Compound  Space group  Functional  Result
LiPd2PtH2  Pmm2  r2SCAN meta-GGA  ρ 11.07 g/cc; decomposition energy (negative if stable) 45 meV/atom; energy of cohesion 3.62 eV per atom; Fermi-level density of states 0.26 per eV per atom
PdSCl2  P-1  r²SCAN+rVV10  ρ 3.91 g/cc; decomposition energy (negative if stable) 7 meV/atom; energy of cohesion 3.07 eV per atom